DFT results

Crystal & Symmetry & Theory & Lowest optical phonon at the zone centre (negative if imaginary) [cm⁻¹] \\
\hline
B6AsP3Sb2 & P1 & r²SCAN & 133.6 \\
monoclinic CNbS2Ta & C2/m & r²SCAN+D3(BJ) & 104.8 \\
perovskite AlCTi3 & - & r²SCAN & 222.2 \\
tetragonal AgAuCdGeTe4 & I-4 & PBEsol & 21.25 \\